DFT results

According to TM, monoclinic ordered Mg0.75Cd0.25O (C2/m) has a calculated band gap of 2.46 eV.